First-principles data

rhombohedral YOF [#166], cadmium atom occupying an yttrium lattice site
functional: r2SCAN meta-GGA
remark: this charge state isn't settled
nearest-neighbor Cd-F distance (charge state +2): 2.20 Å
off-center distance of the Cd dopant, charge state +2: 0.52 Å